Q: What does r2SCAN+rVV10 give for a neutral bismuth vacancy defect (6-fold site) in Ba$_3$Sc$_2$Bi$_4$ in C2/m (27-atom cell, chemical potentials of the pure elements) (remark: doubtful: it includes the strain energy of another functional's geometry)?
A: The defect formation energy is 2.27 eV.